* InAlO<sub>3</sub> (space group Cm): MACE-MPA-0 (machine-learned potential) lowest optical phonon at the zone centre (negative if imaginary) 75.18 cm⁻¹